First-principles data

a single Ag adatom at an A step (with a square microfacet) of Au(111); r2SCAN+rVV10 (remark: this method missed its lab check on metal adatoms); adsorption energy at the step's foot, from the free atom (negative if bound): -3.164 eV
ferroelectric SrBi$_2$Ta$_2$O$_9$, Pt at an interstitial site; HSE06 (remark: a lower state may be missing; spin-orbit coupling matters here, and is left out; less sure for a partly filled d or f shell; an unsure finite-size correction; the carriers may be the host's own; a charge may not be stable; the host's gap is unsure; this method missed its lab check); transition level above valence band (+5/+4): 0.40 eV; transition level below conduction band (+5/+4): 3.35 eV